DFT results

Q: What does DD-PBE0 on HSE06 geometries give for Mn_Ga in wurtzite GaN (charge -1, spin 5/2, about C3v symmetry, nucleus: Mn with 4 N at 2.07 to 2.08 Å, part of the defect and with the most spin) (remark: not checked against measurements)?
A: The ⁵⁵Mn quadrupole coupling constant C_Q is 0.88 MHz.